Computed values

* scandium trialuminide (#221), L12 structure, P = 8 GPa held constant, (111)[11-2] shear, other stresses relaxed, stress and strain zeroed at the hydrostatic state: r²SCAN ΔH_strain at 1.4% shear strain 1.0 meV per atom, ΔH_strain at 3.5% shear strain 5.9 meV per atom, ΔH_strain at 7% shear strain 22.3 meV per atom, ΔH_strain at 10.5% shear strain 46.6 meV per atom, ΔH_strain at 14% shear strain 75.4 meV per atom, ΔH_strain at 17.5% shear strain 105.5 meV per atom
* CoSi2 (Fm-3m), fluorite-type structure, under a constant hydrostatic tension of 2 GPa, in shear on (001) along [110], other stresses relaxed, stress and strain counted from the hydrostatic state: r²SCAN (remark: past the first instability in r2SCAN) ΔH_strain at 14% shear strain 67.8 meV per atom
* zinc oxide (#186), B4 structure, shear plane (0001), shear direction [1-100], other stresses relaxed to a constant 2 GPa hydrostatic tension, stress and strain as increments from the hydrostatic state: r²SCAN ΔH_strain at 21% shear strain 61.1 meV per atom, ΔH_strain at 24.5% shear strain 81.3 meV per atom, ΔH_strain at 28% shear strain 103.2 meV per atom, ΔH_strain at 31.5% shear strain 126.2 meV per atom, ΔH_strain at 33.3% shear strain 138.3 meV per atom, ΔH_strain at 35% shear strain 149.1 meV per atom